Computed values

r2SCAN+rVV10 gives the reaction SnH4(g) → SnH3* + H* (dissociative adsorption) at the two atoms of one dimer (bare Si and bare Si) on otherwise chlorine-terminated Si(001)-2×1 surface (lateral cell size 2.36 nm²) (remark: not checked against measurements) an adsorption energy before reaction (negative if bound) of -0.91 eV and a reaction energy (from the separated reactants to the product) of -2.76 eV. rev-vdW-DF2//r2SCAN+rVV10 gives the etch step (*O)2SiF2 + H(g) → (*O)SiHF2 + *O• (H• breaking the Si-O back bond, from the Si side; once the site has reacted with 1 HF) on crystalline SiO<sub>2</sub> in the α-cristobalite form, (101) face, with 4.9 F atoms/nm² (A = 1.63 nm² per surface cell) (remark: not checked against measurements) an adsorption energy before reaction (negative if bound) of -0.07 eV and a reaction energy (from the separated reactants to the product, at the best site found) of 1.46 eV.